[hybrid DFT (HSE06)] AlGa₂InO₆ (space group C2/c, no. 15): cell volume per atom = 11.0 A^3/atom
[DFT (r2SCAN)] AlFGeSr (space group P3m1, no. 156): bulk modulus = 59 GPa
[the Boltzmann equation for a metal (on r2SCAN's electron-phonon coupling, with PBEsol's spin-orbit correction)] GaOs (space group Pm3̄m, no. 221): electron λ_mfp (300 K, r2SCAN, any SOC correction applied) = 4.5 nm, intrinsic (phonon-limited) resistivity ρe-ph at T = 300 K (r²SCAN plus SOC correction, if any) = 14.21 μΩ cm, line resistivity at 8 nm linewidth and 300 K (square cross-section, r2SCAN with any spin-orbit coupling correction) = 20.5 μΩ cm, Drude momentum relaxation time of electrons at 300 K in r2SCAN, with any spin-orbit coupling correction included = 5.5 fs, maximum-to-minimum directional resistivity ratio from r2SCAN with any spin-orbit coupling correction = 1.00, minimum over directions of the phonon-limited resistivity ρ at 300 K (r2SCAN, with SOC correction if any) = 14.21 μΩ cm
[hybrid DFT (HSE06)] Lu3CuO6 (space group P-1): high-frequency relative permittivity = 4.65, lowest zone-centre optical mode frequency = 88 cm-1, maximum phonon frequency ω_max at Γ (with NAC) = 698 cm-1, zero-frequency birefringence = 0.865, frequency of the softest polar mode = 88 cm-1
[DFT (r2SCAN)] BaP3 (space group C2/m): E_form = -0.80 eV per atom
[HSE06 with spin-orbit coupling where it matters, over all directions] chalcopyrite BeGeP₂: effective mass of electrons = 0.43 m₀
[DFT (r2SCAN)] Ca2Au6Ge3 (space group R-3c): resistivity ρ at 300 K = 84.5 μΩ cm
[Eliashberg theory (on r2SCAN's linear response, with PBEsol's spin-orbit correction)] Ba2TaNb4O9 (space group P4/mmm): thermodynamic critical field Hc at 0 K = 0 mT
[hybrid DFT (HSE06)] LaO₄Pd₂ (space group I4₁/a, no. 88): theoretical E_gap = 0.00 eV
[DFT (r2SCAN)] CuZnGaTe3 (space group Cm), (112) surface: surface energy per unit area = 0.35 J/m²
[r2SCAN with independent particles and r2SCANh's gap, at 589 nm] ordered Mg₀.₂₅Zn₀.₇₅Te (space group I4̄2m, no. 121), gap: own, wavelength: 589, thickness: 500: n at 589 nm (for ħω < direct Eg) = 2.79, double refraction at 589 nm (if that is longer than the direct-gap wavelength) = 0.000
[Meep, on r2SCAN+rVV10] Bi₈Se₇ (space group P3̄m1, no. 164): WGP extinction ratio at 193 nm = 4.3 dB, wire-grid transmittance T at λ = 193 nm = 18 %
[r2SCAN+rVV10] AsGe₂Te₆ (space group C2/c, no. 15), (110) surface: electron work function = 4.98 eV
[hybrid DFT (HSE06)] LaOPZn (space group P4/nmm, no. 129): cell volume per atom = 18.2 A^3/atom
[Boltzmann transport with scattering in proportion to the density of states (r2SCAN's bands fitted to HSE06's, with spin-orbit coupling)] argutite (germanium(IV) oxide), temperature: 900, bands: hse06, doping: 21: Seebeck coefficient at 900 K and a hole concentration of 10²¹ cm⁻³ with a scattering rate proportional to the density of states = 66 μV K⁻¹
[r2SCAN+rVV10] CaGe₇Rh₃ (space group R3̄c, no. 167), (112̄6) surface: surface energy per unit area = 1.45 J/m²
[DFT (r2SCAN)] LuSn₂ (space group Cmcm, no. 63): modulus of rigidity = 40 GPa, Young's modulus E = 101 GPa
[DFT (r2SCAN)] CNb₃Zn (space group Cmcm, no. 63): line resistivity at 8 nm linewidth and 300 K (square cross-section, r2SCAN with any spin-orbit coupling correction) = 40.4 μΩ cm, Drude momentum relaxation time of electrons at 300 K in r2SCAN, with any spin-orbit coupling correction included = 6.9 fs, r2SCAN Ziman electron-phonon resistivity at 77 K, SOC-corrected where applicable = 9.53 μΩ cm, Drude plasma energy at the r2SCAN level, with any correction for the spin-orbit interaction = 3.34 eV, temperature coefficient of the phonon-limited resistivity at 300 K (r2SCAN, with any spin-orbit correction) = 0.372 % per K, resistivity anisotropy ρ_max/ρ_min = 3.40
[DFT (r2SCAN)] Ga₃GeMn₆Rh₆ (space group R3̄m, no. 166): cell volume per atom = 13.8 A^3/atom
[DFT (r2SCAN)] Al₃Ca₂Li (space group R3̄m, no. 166): E_form = -0.27 eV per atom
[r2SCAN+U] Ni2P2O7 (space group C2/m): net magnetic moment μ = 0.00 μB per atom
[Meep, on r2SCAN] La3ZnO (space group Imma): WGP extinction ratio at 365 nm = 16.0 dB, wire-grid transmittance T at λ = 365 nm = 60 %
[hybrid DFT (HSE06)] ordered Mg₀.₂₅Zn₀.₇₅O (space group Cm, no. 8): net magnetic moment μ = 0.00 μB per atom
[the Boltzmann equation for a metal (r2SCAN, scaled by Ziman's formula, with PBEsol's spin-orbit correction)] ThNiSi2 (space group Cmcm): r2SCAN Ziman electron-phonon resistivity at 77 K, SOC-corrected where applicable = 3.30 μΩ cm
[r2SCAN with the gap of HSE06, with independent particles] Ca2VO3 (space group P-3m1): optical constant k of the film at 365 nm = 0.08, refractive index n of the film at 365 nm = 2.48
[DFT (r2SCAN)] C₃Hf₄Pd (space group P6₃/mmc, no. 194): net magnetic moment μ = 0.00 μB per atom
[r2SCAN+rVV10, averaged at 300 K] Ba₅In₄Sb₆ (space group Pmmn, no. 59): direction-averaged hole mass = 0.51 m₀
[r2SCAN+rVV10] AlCu₂GaTe₄ (space group I4̄, no. 82), (100) surface: surface energy per unit area = 0.86 J/m²
[r2SCAN+rVV10] Ga₂GeS (space group I4̄2d, no. 122): εs = 15.0
[DFT (r2SCAN)] Bi₂Rb₃Tl₃ (space group Cmcm, no. 63), (021) surface: surface energy per unit area = 0.25 J/m²
[Boltzmann equation in the hybrid HSE06] Sn2O(PO4)2 (space group C2/m): coherence fraction κC/κL at 300 K (HSE06, BTE) = 13.02 %, max-to-min anisotropy ratio of the phonon thermal conductivity at 300 K from HSE06 BTE calculations = 2.38, smallest principal value of the HSE06 BTE lattice thermal conductivity tensor at 300 K = 2.18 W/m-K, mean ratio of phonon linewidth to phonon frequency at 300 K from the Boltzmann equation with HSE06 force constants = 3.64 %, average lattice thermal conductivity at 300 K (HSE06) = 3.38 W/m-K
[DFT (r2SCAN)] Ca5CuSi3 (space group P63/mcm), (0001) surface (remark: perhaps lowered by a distortion): surface energy per unit area = 0.67 J/m²